Crystal & Space group & Case & Functional & Density of states within about 0.2 eV of the Fermi level [states/eV per atom] \\
\hline
AuAg & Imma & (001) surface, 12.1 Å film & GGA-PBEsol & 0.322 \\